Simulation summary

Task: estimate the r2SCAN with HSE06 band edges result for Gd on B's site in zinc-blende BP in F-43m (in the growth that favours it most, with chemical potentials relative to the elements of -3.63 eV for Gd and -0.9 eV for B) (remark: not converged with the cell's size; the guest's 4f shell is frozen; not checked against measurements).
Answer: formation energy with Fermi level at valence band top (charge +2) 8.00 eV, formation energy with Fermi level at valence band top (charge +1) 7.88 eV, formation energy with Fermi level at valence band top (charge 0) 8.38 eV and formation energy with Fermi level in mid gap 8.38 eV

Task: estimate the rev-vdW-DF2 result for the band of the antisymmetric Si-B stretch of BH2 bonded to two Si (mixed with the motion of the slab's own bonds; one mode per cell) at the reacting site after the step B2H6(g) → BH3* + BH3(g) (at the two atoms of one dimer (bare Si and bare Si)) on otherwise hydrogen-passivated Si0.25Ge0.75(001)-2×1 surface (in-plane cell area of 2.5 nm²) (remark: the product may have lower forms).
Answer: harmonic wavenumber 396 cm-1

Q: What does DD-r2SCAN give for the P_C–Mg_Si complex in 4H-SiC in P63mc (global-minimum configuration found for each charge state) (remark: not checked against measurements)?
A: The relaxation volume (charge -1, Fermi level at the valence band top) is 18.1 Å³, the relaxation volume (charge -1, Fermi level at the conduction band bottom) is 17.6 Å³, the slope of the formation energy with tensile biaxial strain in the (001) plane (charge -1, Fermi level at the valence band top) is -538 meV/% and the slope of the formation energy with tensile strain under uniaxial stress along [100] (charge -1, Fermi level at the valence band top) is -215 meV/%.

Task: estimate the PBEsol (partly with r2SCAN force constants) + T-matrix result for interstitial Fe in ZnInGaO4 in R3m (ordered model, charge +3, 5 unpaired electrons) (remark: not checked against measurements; the defect's scattering is probably a little low; a charged defect's resonance can depend on the cell's size; leaves out scattering by the defect's spin or reorientation; the real, disordered material conducts heat much less well).
Answer: lowest resonant phonon-scattering frequency (sharp or broad, from the scattering phase shifts) 1.5 THz

Task: estimate the r2SCAN+rVV10//rev-vdW-DF2 result for *AlH(CH3)2Cl → *AlH(CH3)2 + *Cl on the Al/Ru-terminated RuAl(110) facet (remark: this method puts whole depositions too far uphill; the slab's lower magnetic state isn't used).
Answer: reaction energy (each species adsorbed separately) -0.52 eV

Task: estimate the DFT-PBEsol result for the band of the Si-O stretch of OH bonded to Hf and Si (one mode per cell) at the reacting site before the step O-H* + O-HfCl3* → (O)2HfCl2* + HCl (earlier: HfCl4 binds at O-H and loses Cl as HCl) on 2×1-reconstructed (100) face of silicon with each row consisting of identically oriented OH–Si–Si–H dimers (in-plane cell area of 1.2 nm²) (remark: not checked against measurements; rough, from few k-points).
Answer: infrared intensity (per cell, summed over both in-plane directions) 100 km/mol

Q: What does r2SCAN ΔSCF on r2SCAN+rVV10 geometries give for a surface W atom (bonded to 10 W, and to 2 Si of the adsorbate; 0.1 Å above the adsorbate-free surface's top heavy atom) beside intact adsorbed Si2H6 on bare W(110) (coverage 0.88 per nm²) (remark: its lab check passed, but had no case like this; partly dissociated, with a bond stretched by over 18%; at best metastable, as a reacted form is lower)?
A: The core-level W 4f7/2 binding energy (from the Fermi level, calibrated to one measured line) is 31.13 eV, the core-level W 4f7/2 binding-energy shift (relative to the substrate's own line) is -0.26 eV, the initial-state part of the W 4f7/2 shift (relative to the substrate's own line) is -0.18 eV and the final-state (screening) part of the W 4f7/2 shift (relative to the substrate's own line) is -0.08 eV.

Task: estimate the r2SCAN+rVV10//rev-vdW-DF2 result for the sublimation 1/2 Zn2(C9H18NO)2(Et)2(s) → ZnC11H23NO(g) (C9H18NO has SMILES CC1(C)CCCC(C)(C)N1[O-]) (molecular crystal, s.g. P-1, 1 formula unit per primitive cell, crystallographic disorder resolved into an ordered model) (remark: the same calculation in rev-vdW-DF2 missed its lab check on differences between like compounds).
Answer: static sublimation energy (no vibrations) 137.0 kJ/mol and sublimation enthalpy at 298 K 133.7 kJ/mol

Q: What does rev-vdW-DF2 give for the band of the bend of OH bonded to Hf and Si (one mode per cell) at the reacting site after the step Ge-O-H* + Hf(NMe2)4 → Ge-O-Hf(NMe2)3* + HNMe2 (earlier: GeCl4 binds at O-H and loses Cl as HCl, then H2O replaces the grafted group's Cl with OH, releasing HCl (three times)) on α-cristobalite SiO2(101) surface with 4.9 single silanol groups per nm² (in-plane cell area of 1.6 nm²) (remark: such values missed their lab check in r2SCAN+rVV10; the product may have lower forms)?
A: The harmonic wavenumber is 991 cm-1.

Task: estimate the RPBE//rev-vdW-DF2 result for the reaction HfCp2(NH)* → HfCp(NH)* + (Cp)* on Hf/N-terminated HfN(100) (remark: an adsorbate's ring lies on the surface, and has nearly left its metal; the top lies below the separated reactants or products).
Answer: activation barrier from the adsorbed reactant -0.06 eV

Q: What does harmonic transition-state theory on optB88-vdW//rev-vdW-DF2 give for the reaction CCCHCHO* + O* → CCCHCO* + OH* on the Ir(100) surface (remark: the same calculation in rev-vdW-DF2 missed its lab check on barriers)?
A: The log10 of the forward rate constant in s⁻¹ (200 °C, per site at unit coverages) is -0.7, the log10 of the forward rate constant in s⁻¹ (300 °C, per site at unit coverages) is 1.7, the log10 of the forward rate constant in s⁻¹ (400 °C, per site at unit coverages) is 3.4 and the log10 of the backward rate constant in s⁻¹ (300 °C, per site at unit coverages) is -1.3.

Q: What does DFT (r2SCAN) give for Mg substituted at the Nb position in non-crystalline Ni60Nb40 (avg. over sites) (remark: a learned potential made the glass)?
A: The Bader charge of Mg is 1.56 e, the Bader volume of Mg is 5.4 Å³, the magnetic moment of Mg is 0 μB and the distance from Mg to its nearest atom is 2.60 Å.

Q: What does HSE06 on r2SCAN geometries give for an In atom (with a share of the trapped electrons; neighbours O at 2.12, 2.22 and 2.29 Å; nearest metal Ga at 2.73 Å; 1.62 Å from the defect) at an O vacancy holding one H (charge -1; as H on metal; the missing O was bonded to 2 In and 1 Ga; nearest metals Ga at 1.6 Å, In at 1.6 Å, In at 2.8 Å, Ga at 3.2 Å and Zn at 3.5 Å) in amorphous In-Ga-Zn oxide (In:Ga:Zn = 2:1:2) (remark: such values missed their lab check, which had only other elements; a learned potential made the glass; it may ionize in a larger cell; metals trap two of the electrons, and in HSE06 such forms are almost never as stable as charge +1)?
A: The quadrupole coupling C_Q of ¹¹⁵In is -415 MHz and the field-gradient asymmetry η is 0.24.

Q: What does a mean-field microkinetic model on r2SCAN+rVV10//rev-vdW-DF2 (worse than guessing on published processes) give for thermal ALD of Ni2Si on Ni-terminated δ-Ni2Si(100) (axes b < a < c) from Ni(iPr-amd)2, then Si2H6 (doses: 10 Pa for 2 s then 100 Pa for 10 s, with 5 s purges, iPr-amd: N,N'-diisopropylacetamidinate) (remark: this model missed its lab check; growth from the precursor alone may be false; the model has no sink for the precursor's carbon, so any that stays limits growth; saturation is unsure, as dense layers rebuild the surface; no growth of Ni2Si, with solid C favoured; that may be false, as this functional puts deposition too far uphill)?
A: The net Ni growth per cycle (200 °C) is 0.0094 atoms/nm² and the net Si growth per cycle (200 °C) is 0.019 atoms/nm².

Q: What does RPBE on rescaled rev-vdW-DF2 geometries give for a layer of N adatoms on Co/Si-terminated CoSi(100) (5.1 N atoms per nm²) (remark: the same calculation in rev-vdW-DF2 missed its lab check on pure metals; the clean slab may be magnetic; metastable, as a structure with two adatoms bonded lies lower)?
A: The mean adsorption energy per N atom (N taken from gaseous NH3 minus 3/2 H2, negative if exothermic) is 1.30 eV.

Q: What does HSE06 on r2SCAN geometries give for an O atom (bonded to 2 Ga and 1 Zn; 3.66 Å from the defect) at interstitial H (charge -1; as a hydroxyl; nearest metals Ga at 2.4 Å, Zn at 2.5 Å, Zn at 2.6 Å, Zn at 2.6 Å and Ga at 2.7 Å) in Ga-Zn-O in the amorphous phase (Ga:Zn at. ratio 2:1) (remark: such values missed their lab check; a learned potential made the glass; metals trap two of the electrons; includes a lasting rearrangement of the glass)?
A: The quadrupole coupling C_Q of ¹⁷O is 5.42 MHz.

Task: estimate the hybrid DFT (HSE06) result for interstitial C near the interface of SiO2 on 4H-SiC(1-100) (5.7 Å into the amorphous SiO2 from interface 1, bonded to 1 O + 1 Si at charge +2, bonded to 1 O + 2 Si at charge -2) (remark: one site in one model; a metastable level; includes a wider rearrangement of the stack; its depth differs with its charge; this method missed its lab check).
Answer: transition level above valence band of 4H-SiC (+2/+1) 0.45 eV, transition level below conduction band of 4H-SiC (+2/+1) 2.69 eV, transition level above valence band of amorphous SiO2 (+2/+1) 2.75 eV and transition level below conduction band of amorphous SiO2 (+2/+1) 4.73 eV

Q: What does r2SCAN on r2SCAN+rVV10 geometries give for a C atom (bonded to 2 C and N) of intact adsorbed aniline on bare β-Si3N4(10-10) (coverage 0.76 per nm²) (remark: at best metastable, as a reacted form is lower; a bond of the surface opens; less sure, as electrons probably drifted into a level that the hole pulls down)?
A: The Bader charge of C (with the core hole, counting its charge) is -0.87 e and the adsorbate's gain of Bader electrons with the core hole (which overstates the charge transfer) is 0.27.

Q: What does DFT (r2SCAN) give for a Ga atom (bonded to 4 O at 1.81 to 1.88 Å) in In-Ga-Zn oxide (amorphous, 2:3:1 metal atomic ratio) (pristine, quenched model 6) (remark: such values missed their lab check; a learned potential made the glass)?
A: The quadrupole coupling C_Q of ⁷¹Ga is 10.5 MHz and the field-gradient asymmetry η is 0.83.

Task: estimate the rev-vdW-DF2 result for the band of the C-H stretch of CH3 bonded to two Rh (the lower in wavenumber of 2 such; one mode per cell) at the reacting site before the step Me* + H* → CH4 (earlier: CH4 dissociates at a bond to H) on pristine Rh(111) (in-plane cell area of 1.0 nm²).
Answer: mean length of the stretching bonds 1.159 Å

Q: What does hybrid DFT (HSE06) give for the Cu_i–N_O complex in α-Al2O3 in R-3c (charge -1, spin 1/2, about C1 symmetry, nucleus: O with 4 Al at 1.85 to 2.08 Å, 2.08 Å from the atom with the most spin) (remark: this charge is never the stable one)?
A: The isotropic ¹⁷O hyperfine coupling a is -176 MHz, the axial ¹⁷O hyperfine coupling b (A∥ = a + 2b) is -14.4 MHz, the net spin on the atom (in its Voronoi cell) is 0.105 electrons, the net s spin on the atom (in its PAW sphere) is 0.018 electrons and the net p spin on the atom (in its PAW sphere) is 0.065 electrons.

Task: estimate the r2SCAN on HSE06 geometries result for vanadium at a substitutional site in α-Ge (at the measured lattice, charge -1, spin 1, about Td symmetry, nucleus: V with 4 Ge at 2.46 to 2.47 Å, part of the defect and with the most spin).
Answer: net spin on the atom (in its Voronoi cell) 2.197 electrons

Q: What does rev-vdW-DF2 give for an ordered monolayer of the thiol C11H22S (R-SH → RS* + ½ H2, R = undec-10-enyl) on clean aluminum (111) surface (1-molecule cell, 3.63 molecules/nm²) (remark: this kind of calculation missed its lab check; such changes were mostly too negative; a thicker slab binds a little more weakly)?
A: The change in work function on coating is -0.58 eV.

Q: What does RPBE//rev-vdW-DF2 give for the surface reaction HCOOH* → COOH* + H* over Ru(10-15) at a chd coverage of 1.2 per nm² (1.69 nm² cell, chd: 1,3-cyclohexadiene) (remark: the saddle is mainly another motion than the bond's breaking)?
A: The activation barrier from the adsorbed reactant is 0.07 eV and the reverse activation barrier from the separately adsorbed products is 0.83 eV.